Computed values

Within harmonic transition-state theory on RPBE//rev-vdW-DF2, the reaction SiH4* → SiH3* + H* on Ni/Si-terminated NiSi(111) precovered with 1.3 (Cp) per nm² (supercell area of 1.54 nm²) (remark: an adsorbed state may be short-lived; the barrier may be too low, as DFT didn't follow the whole path; the reactant is unbound in this method, so this means little) is found to have a log10 of the forward rate constant in s⁻¹ at 200 °C of 8.8, a log10 of the forward rate constant in s⁻¹ at 300 °C of 9.1 and a log10 of the forward rate constant in s⁻¹ at 400 °C of 9.3.
The band of the Si-N stretch of NH2 bonded to Si (mixed with the motion of the slab's own bonds; bend of NH bonded to two Si; one mode per cell) at the reacting site after the step N-HfCl3* + NH3 → N-HfCl2(NH2)* + HCl (earlier: HfCl4 binds at N-H and loses Cl as HCl) on (0001) face of beta-Si3N4 carrying 6.0 NH2 sites and 6.0 NH sites per nm² (1.5 nm² surface cell) was studied in rev-vdW-DF2 (remark: not checked against measurements; the product may have lower forms), where its integrated IR absorption intensity per cell, polarised along the surface normal equals 3.7 km/mol.
The 10 O atoms (those within 4 Å of the defect) at interstitial H (charge -1; as H on metal; nearest metals Zn at 1.6 Å, Zn at 1.7 Å, In at 2.3 Å, Ga at 3.3 Å and Zn at 3.5 Å) in InGaZnO4 (amorphous, low density, 5.53 g/cm³) was studied in r²SCAN (remark: not checked against measurements; a learned potential made the glass; usually not the lowest form at this charge; without the cell's charged background, about 0.2 eV higher per unit of positive charge), where its initial-state ⟨EB(defect) − EB(no defect)⟩ for the O 1s level of the same atoms equals -0.25 eV.
Within HSE, tantalum substituting for yttrium (Ta_{Y}) in C-type yttrium sesquioxide (at the 24d position, 6 × O at ⟨d⟩ = 2.28 Å) is found to have a highest stable defect charge state of 2 e.
Within r²SCAN+rVV10, the reaction Al(CH3)3(g) → Al(CH3)2* + CH3* (dissociative adsorption) at two neighbouring top atoms (bare C and bare C) on otherwise H-covered 4H-SiC(000-1) (0.98 nm² cell) is found to have an Al-C bond length of the newly formed bond in the product of 1.96 Å and a bond distance of the new C-C bond in the product state of 1.54 Å.
A boron interstitial (B_{i}) in zinc-blende Si0.5Ge0.5 (ordered alloy phase, net charge 0, electron spin 1/2, defect symmetry ≈ Cs) was studied in HSE (remark: this charge is never the stable one), where its total spin population on the B atoms equals 0.01 electrons, its total spin population on the Ge atoms equals 0.69 electrons and its total spin population on the Si atoms equals 0.30 electrons.
The reaction RuCp2 → C10H9Ru* + H* (dissociative adsorption) on Ru(0001) surface, no adsorbates or surface termination groups (1.01 nm² supercell) was studied in rev-vdW-DF2//r²SCAN+rVV10 (remark: r2SCAN+rVV10 missed its lab check on barriers), where its activation energy from the adsorbed state equals 0.20 eV, its ΔE‡ measured from the infinitely separated reactants equals -0.79 eV, its activation energy of the reverse reaction equals 0.82 eV and its overall energy barrier (largest rise from any state to a later one) equals 0.20 eV.
Ti_3/ZnO(10-10) (wurtzite, bare surface) (lowest-energy motif found, surface reactions not excluded) was studied in rev-vdW-DF2 (remark: the same calculation in r2SCAN+rVV10 missed its lab check; it reacts with the surface, and a lower structure may well be missing), where its energy released per atom when isolated adatoms aggregate into the cluster (positive if exothermic) equals 0.00 eV, its E/atom above the bulk metal equals -2.31 eV and its Eb = (E_slab + n E_atom − E_cluster/slab)/n equals 7.69 eV.
Within harmonic transition-state theory on RPBE//rev-vdW-DF2, the elementary step CH4* + * → CH3* + H* on tetragonal MoSi2(112) with Si termination is found to have a log10 of the forward rate constant in s⁻¹ at 200 °C of -5.2, a log10 of the forward rate constant in s⁻¹ at 300 °C of -2.5, a log10 of the forward rate constant in s⁻¹ at 400 °C of -0.7, a base-10 logarithm of the per-site reverse rate constant in s⁻¹ at 300 °C and unit coverages of -6.0 and a log10 of the reaction probability per incident gas molecule at 300 °C of -15.7.
The reaction Si-Si + NH3 → Si-NH2 + H-Si of one molecule with one Si-Si bond in H12Si108 model of a-Si:H with 10% H (at one 2.48 Å bond picked for a low transition state, with the attacked Si bonded to 1 H and 3 Si, and the leaving Si to 4 Si at angles of 101°, 118° and 126° to the bond) was studied in transition-state theory on r²SCAN+rVV10 (remark: not checked against measurements; a learned potential made the glass; other bonds change too; some cells of the glass have a lower form; the highest of 2 saddles; rough, as the saddle's unstable mode wasn't resolved; no tunnelling or back reaction), where its log10(r/s⁻¹) for the per-bond rate r at 400 °C and an equilibrium gas pressure of 1 bar equals 1.5 and its log10(r/s⁻¹) for the per-bond rate r at 900 °C and an equilibrium gas pressure of 1 bar equals 3.5.
F in place of one Mo atom 0.7 Å below the stepped Mo(321) surface (F relaxes off the site) was studied in rev-vdW-DF2 (remark: metastable, as the impurity lies lower away from the site), where its signed vertical distance of F above the clean slab's top atoms equals 0.25 Å, its off-site displacement of F equals 1.79 Å, its F–Mo nearest-neighbour distance equals 2.06 Å, its net charge on fluorine (Bader partitioning) equals -0.72 e and its maximum host-atom displacement equals 0.09 Å.
A surface Al atom (bonded to 5 O, and to O of the adsorbate; 2.0 Å below the adsorbate-free surface's top heavy atom) beside intact adsorbed MeOH on amorphous Al2O3 with 7.2 OH per nm² (coverage 0.90 per nm²) was studied in PBEsol ΔSCF on r²SCAN+rVV10 geometries (remark: one small patch, and a learned potential made the glass; the surface is metastable, as it has a lower form; its calibration, in a metal, may not carry over), where its Al 2p3/2 binding energy (referenced to the vacuum level of the adsorbate-free surface, calibrated to one measured line) equals 79.66 eV.
the first transition state in the aqueous oxidation of the Ge-H bond of Ge(GeH3)2F-H (a cluster model of germanium) by H2O2 (3 further explicit waters, etchant at 1 mol/L, multistep oxidation; at this point: Ge-O forms and 2 H transfers) was studied in B3LYP-D4/C-PCM, where its Ge–H_LG distance (LG: leaving group) equals 1.542 Å, its magnitude of the imaginary vibrational frequency equals 445 1/cm, its internuclear distance of the nascent Ge–O bond equals 2.057 Å and its angle of the bond being formed to the leaving-group bond equals 88 degrees.
Within B2GP-PLYP-D3(BJ)//ωB97X-D3(BJ), dissociative electron ionisation of an isolated CFClBrI molecule giving neutral CClBrI, F⁺ and 2 outgoing electrons (remark: this method's mean absolute error is over its lab check's limit) is found to have a thermochemical threshold at 0 K of 21.65 eV.
Within GGA-PBEsol, beryllium substituting for aluminum (Be_{Al}) in zinc-blende aluminium arsenide (in the q = -1 charge state) is found to have a Be–As interatomic distance (4 closest As neighbours) of 2.29 Å and a k_stretch(Be–As) for the 4 nearest As atoms of 3.7 eV/Å².
Within B2GP-PLYP-D3(BJ)//ωB97X-D3(BJ), gaseous SiH2I2 (name: diiodosilane) (remark: not checked against measurements) is found to have an IE_ad (rearranged cation structure) of 9.22 eV, an adiabatic electron affinity of 1.09 eV and a vertical electron detachment energy of the anion of 2.46 eV.